Computed values

crystal & functional & remark & reaction energy (each species adsorbed separately) [eV] \\
\hline
elementary step *Si(CH3)3(OC(CF3)(CHC(CF3)(O))) → *Si(CH3)2(OC(CF3)(CHC(CF3)(O))) + *CH3 over Ru(0001) & RPBE//rev-vdW-DF2 & not checked against measurements & -0.28 \\
CH2CCHCCH(ads) → CH2CCH(ads) + CHC(ads) on Mo(111) & rev-vdW-DF2 & not checked against measurements & -0.95 \\